crystal & symmetry & system & method & remark & energy of formation [eV] \\
\hline
ilmenite-type CdSnO3 & - & neutral native O interstitial, 40-atom cell, from the pure elements & SevenNet-l3i5 (machine-learned potential) & - & 1.83 \\
orthorhombic ordered Hf0.25Zr0.75O2 & Pmm2, #25 & neutral Hf on the Zr site (site 1 of 2), 24-atom cell, from the pure elements & SevenNet-l3i5 (machine-learned potential) & - & -0.58 \\
triclinic Hf2ZrSn3N8 & P1, #1 & neutral Sn vacancy (site 3 of 3), 28-atom cell, from the pure elements & LDA & doubtful: it includes the strain energy of another functional's geometry & 8.60 \\
trigonal MoSi2C3 & P3m1, #156 & neutral Si on the C site (next to 3 Mo and 1 Si), 24-atom cell, from the pure elements & GGA-PBEsol & doubtful: it includes the strain energy of another functional's geometry & 1.47 \\
orthorhombic LaRhGe3 & Fmm2, #42 & neutral Ge vacancy (4-fold site), under +1.2% of biaxial strain in the (110) plane (on the ordered crystal's own axes), 25-atom cell, from the pure elements & PET-OMAD-S (machine-learned potential) & - & 1.72 \\
tetragonal MgGaAlSe4 & I-4, #82 & neutral Se on the Mg site, 35-atom cell, from the pure elements & r²SCAN & doubtful: it includes the strain energy of another functional's geometry & 4.46 \\
ordered SnS1.5Se0.5 & - & neutral Se on the S site (site 1 of 3) in a sheet, 36-atom cell, from the pure elements & r²SCAN & - & 0.15 \\
cubic Hf4CN3 & Pm-3m, #221 & neutral C vacancy, 32-atom cell, from the pure elements & r²SCAN & - & 2.30 \\
BiSbSeTe2 & - & neutral Bi on the Se site in a sheet, 20-atom cell, from the pure elements & r²SCAN & doubtful: it includes the strain energy of another functional's geometry & 1.96 \\
Zr2AlN & P63/mmc & neutral N vacancy, 32-atom cell, from the pure elements & GGA-PBEsol & - & 4.87 \\
rhombohedral ordered Ga0.5Al0.5As & R3m, #160 & neutral As on the Ga site (site 2 of 2), 32-atom cell, from the pure elements & r²SCAN & - & 2.41 \\
tetragonal Ti2Ru3RhAl2 & I-4m2, #119 & neutral Ru on the Rh site, 32-atom cell, from the pure elements & GGA-PBE & - & 0.82 \\